r²SCAN on r²SCAN+rVV10 geometries run on uncovered (111) face of aluminum, surface Al atom (bonded to 9 Al, and to O of the adsorbate; 0.1 Å above the adsorbate-free surface's top heavy atom; one of 3 alike) beside reacted N2O (split into N2 (with no bond to the surface) and O (on Al)), θ = 0.91 nm⁻² (remark: other products may be lower) finished: ground-state Bader charge of Al = 0.70 e, Bader charge of Al with the core hole (hole charge included) = -0.49 e
r²SCAN on r²SCAN+rVV10 geometries run on hydroxylated hexagonal La2O3(0001), with 10.0 OH per nm², Al atom (in C3H8AlO2; bonded to 2 O, and to 2 O of the surface) of the adsorbed product of the step O-AlMe(OiPr)* + H2O → O-Al(OH)(OiPr)* + CH4 (earlier: AlMe2(OiPr) monomer binds at O-H and loses Me as CH4), coverage 0.83 per nm² (remark: one of several forms of this termination; the surface is metastable, as it has a lower form; the product may have lower forms; a little less sure, as it converged slowly) finished: Bader charge of Al with the core hole (hole charge included) = 2.93 e, change in adsorbate Bader electron population from the ground state to the core-hole state (overestimates electron transfer) = 0.30
r²SCAN on r²SCAN+rVV10 geometries run on (NH2 + H)/Si(100)-(2×1) (one pair per dimer, all NH2 on one side of the row), Al atom (bonded to O and 2 C, and to N of the surface) of intact adsorbed AlMe2(OiPr), θ = 0.85 nm⁻² finished: ground-state Bader charge of Al = 2.36 e, Bader charge of Al with the core hole (hole charge included) = 2.55 e, change in adsorbate Bader electron population from the ground state to the core-hole state (overestimates electron transfer) = 0.18
r²SCAN on r²SCAN+rVV10 geometries run on hydroxylated α-Al2O3(0001) surface with 15.3 bridging OH groups per nm², Al atom (bonded to 3 C, and to O of the surface) of intact adsorbed Al2Me6, θ = 0.73 nm⁻² (remark: partly dissociated, with a bond stretched by over 18%) finished: ground-state Bader charge of Al = 2.33 e, Bader charge of Al with the core hole (hole charge included) = 2.42 e, change in adsorbate Bader electron population from the ground state to the core-hole state (overestimates electron transfer) = 0.16
r²SCAN on r²SCAN+rVV10 geometries run on hydroxylated anatase TiO2 (001) facet with 4.7 singly coordinated OH groups per nm², Al atom (bonded to 3 C, and to O of the surface) of intact adsorbed AlMe3, θ = 0.78 nm⁻² (remark: the real surface's full reconstruction is left out; at best metastable, as a reacted form is lower) finished: ground-state Bader charge of Al = 2.33 e, Bader charge of Al with the core hole (hole charge included) = 2.44 e, change in adsorbate Bader electron population from the ground state to the core-hole state (overestimates electron transfer) = 0.15
r²SCAN on r²SCAN+rVV10 geometries run on hydroxylated (010) face of beta-Ga2O3 bearing 5.8 terminal and 5.8 bridging OH groups per square nanometer, Al atom (in C4H10AlO; bonded to O and C, and to 3 O of the surface) of the adsorbed product of the step O-H* + AlMe2(OiPr) → O-AlMe(OiPr)* + CH4, θ = 0.73 nm⁻² (remark: the product may have lower forms) finished: ground-state Bader charge of Al = 2.45 e, Bader charge of Al with the core hole (hole charge included) = 2.76 e, change in adsorbate Bader electron population from the ground state to the core-hole state (overestimates electron transfer) = 0.33
r2SCAN meta-GGA run on rhombohedral perovskite lanthanum aluminate, vacancy on the lanthanum sublattice adjacent to nitrogen substituting for oxygen (V_La–N_O), charge +2, atom: Al with 5 O at 1.77 to 1.89 Å, 2.1 Å from the defect finished: ground-state Bader charge of Al = 2.48 e, Al Bader charge variation ΔQ with respect to the perfect lattice = -0.04 e
r2SCAN meta-GGA run on AlAs (aluminum arsenide), selenium substituting for arsenic (Se_As), net charge +1 e finished: Al Bader charge averaged over 4 atoms located 2.6 Å from the center of the defect = 2.00 e, As Bader charge averaged over 12 atoms located 4.0 Å from the center of the defect = -1.99 e